Computed values

Crystal, Symmetry, Method, Atomic volume [A^3/atom]
La₂CoGa, Cmcm, r2SCAN, 25
Gd₂MgSe₄, Fd-3m, r2SCAN+rVV10, 28
Cs₂ScInBr₆, R-3, r2SCAN+rVV10, 37
BaSrBiAt, R3m, r2SCAN+rVV10, 45